Task: estimate the DFT (r2SCAN) result for the rutile SnO2 (101) surface in P42/mnm (10.7-Å-thick slab).
Answer: E_surf 1.74 J/m²

Q: What does DFT (LDA) give for the NbRh (101) surface in P4/mmm (11.4-Å-thick slab) (remark: doubtful: it includes the strain energy of another functional's geometry)?
A: The E_surf is 2.57 J/m².

Q: What does hybrid DFT (HSE06) give for the Rb3As2 (110) surface in C2/c (6.3-Å-thick slab) (remark: doubtful: it includes the strain energy of another functional's geometry)?
A: The E_surf is 0.09 J/m².

Q: What does PET-OMat-S (machine-learned potential) give for the BaAu2Ga2 (100) surface in I4/mmm (6.8-Å-thick slab)?
A: The E_surf is 0.63 J/m².

Task: estimate the hybrid DFT (HSE06) result for the CoMnS3 (010) surface in P21/m (8.2-Å-thick slab) (remark: doubtful: it includes the strain energy of another functional's geometry).
Answer: E_surf 1.08 J/m²

Q: What does PET-OMAD-S (machine-learned potential) give for the SnAs (10-10) surface in P63/mmc (13.7-Å-thick slab)?
A: The E_surf is 0.48 J/m².

Q: What does rMS-RPBEl give for the Ru4PdSi5 (110) surface in P4/mmm (8.3-Å-thick slab) (remark: doubtful: it includes the strain energy of another functional's geometry)?
A: The E_surf is 1.53 J/m².

Task: estimate the WC result for the L10 VPt (110) surface (13.2-Å-thick slab) (remark: doubtful: it includes the strain energy of another functional's geometry).
Answer: E_surf 2.98 J/m²

Q: What does PET-MAD-S 1.6 (machine-learned potential) give for the (110) surface of Ru2IrCuAl2 in P4/mmm (8.4 Å film)?
A: The E_surf is 2.30 J/m².

Q: What does hybrid DFT (HSE06) give for the (010) surface of TiV4Cr in C2/m (6.2 Å film) (remark: doubtful: it includes the strain energy of another functional's geometry)?
A: The E_surf is 2.62 J/m².

Q: What does hybrid DFT (HSE06) give for the BaCrS2 (100) surface in P4/nmm (4.5-Å-thick slab) (remark: doubtful: it includes the strain energy of another functional's geometry)?
A: The E_surf is 0.52 J/m².

Q: What does GAM give for the Au4Cu5Zn (010) surface in C2/m (3.9-Å-thick slab) (remark: doubtful: it includes the strain energy of another functional's geometry)?
A: The E_surf is 0.96 J/m².

Task: estimate the DFT (LDA) result for the (11-20) surface of CoPt2Ni2Si4 in P3m1 (7.8 Å film) (remark: doubtful: it includes the strain energy of another functional's geometry).
Answer: E_surf 1.88 J/m²

Task: estimate the DFT-PBEsol result for the (11-20) surface of Y4Ag2InGa in R-3m (5.1 Å film).
Answer: E_surf 1.13 J/m²

Task: estimate the DFT-PBEsol result for the Pt2Pd7 (10-10) surface in P-62m (6.6-Å-thick slab).
Answer: E_surf 1.77 J/m²

Q: What does DFT (r2SCAN) give for the Ag3PTe4 (100) surface in Pmn21 (8.6-Å-thick slab)?
A: The E_surf is 0.21 J/m².

Q: What does DFT-PBEsol give for the (001) surface of AuAl in P4/nmm (21.0 Å film)?
A: The E_surf is 1.09 J/m².

Task: estimate the DFT (r2SCAN) result for the Mg4AlSn (101) surface in P4/mmm (11.6-Å-thick slab).
Answer: E_surf 0.61 J/m²

Q: What does HISS give for the Mg3Pd2In (110) surface in P4/mmm (6.6-Å-thick slab) (remark: doubtful: it includes the strain energy of another functional's geometry)?
A: The E_surf is 0.96 J/m².

Q: What does DFT (r2SCAN) give for the (11-20) surface of Y2ScN3 in P-3m1 (10.0 Å film)?
A: The E_surf is 2.31 J/m².

Q: What does DFT-PBEsol give for the AgIn5 (010) surface in Cmmm (6.5-Å-thick slab)?
A: The E_surf is 0.46 J/m².

Q: What does DFT (r2SCAN) give for the (110) surface of Ti4MnCo5 in P4/mmm (4.2 Å film) (remark: doubtful)?
A: The E_surf is 2.33 J/m².

Q: What does MS0 give for the Mg2CdS2Se (010) surface in Cmc21 (7.1-Å-thick slab) (remark: doubtful: it includes the strain energy of another functional's geometry)?
A: The E_surf is 0.49 J/m².

Task: estimate the rev-vdW-DF2 result for the Nb4Rh (10-11) surface in R-3m (11.4-Å-thick slab) (remark: doubtful: it includes the strain energy of another functional's geometry).
Answer: E_surf 2.85 J/m²

Task: estimate the DFT (LDA) result for the (100) surface of CuIn2PSe2 in I-4m2 (4.1 Å film) (remark: doubtful: it includes the strain energy of another functional's geometry).
Answer: E_surf 0.52 J/m²

Q: What does DFT (r2SCAN) give for the Sc5ZrSb6 (010) surface in C2/m (18.4-Å-thick slab)?
A: The E_surf is 1.09 J/m².

Task: estimate the DFT (r2SCAN) result for the PtCu5Zn6 (001) surface in Immm (17.2-Å-thick slab).
Answer: E_surf 1.48 J/m²

Q: What does vdW-DF give for the TiTa2W2Mo4 (100) surface in C2/m (12.8-Å-thick slab) (remark: doubtful: it includes the strain energy of another functional's geometry)?
A: The E_surf is 3.01 J/m².

Task: estimate the HISS result for the Ti3TaNb (110) surface in C2/m (9.6-Å-thick slab) (remark: doubtful: it includes the strain energy of another functional's geometry).
Answer: E_surf 2.35 J/m²

Q: What does PET-OMAD-S (machine-learned potential) give for the ScHf2Zr3N6 (010) surface in C2/m (9.6-Å-thick slab)?
A: The E_surf is 3.06 J/m².

Q: What does PET-MAD-S 1.6 (machine-learned potential) give for the CaPt2Ga2 (100) surface in P4/nmm (8.2-Å-thick slab)?
A: The E_surf is 1.10 J/m².

Q: What does HSE03 give for the Ba2AuP (110) surface in Fm-3m (16.5-Å-thick slab) (remark: doubtful: it includes the strain energy of another functional's geometry)?
A: The E_surf is 0.49 J/m².